tetragonal ErScZr2Ru4 in P4/mmm (double counting: fixed, kelvin: 600) was studied in r²SCAN+DMFT at 600 K with a fixed double counting, paramagnetic (remark: 4f levels left out; 4f moments left out), where its Eg (DMFT, paramagnetic) equals 0.0 eV, its m*/m_band (DMFT) equals 1.05 and its largest persistent on-site moment along one axis in the paramagnetic DMFT solution equals 0.00 Bohr magnetons.

monoclinic CaV2O4 in P21 (double counting: following, kelvin: 600) was studied in PBEsol+DMFT at 600 K, paramagnetic, where its Eg (DMFT, paramagnetic) equals 0.0 eV, its largest persistent on-site moment along one axis in the paramagnetic DMFT solution equals 1.90 Bohr magnetons and its max. local √⟨m_z²⟩ (DMFT) equals 2.14 Bohr magnetons. In experiments on CaV2O4 (calcium ferrite type, Pnma), the optical gap is 0.07 eV (polycrystal, onset of interband conductivity, optical conductivity).

MoO(SO4) in P4/n (double counting: following, kelvin: 600) was studied in r²SCAN+DMFT at 600 K, paramagnetic (remark: probably too wide), where its Eg (DMFT, paramagnetic) equals 1.7 eV.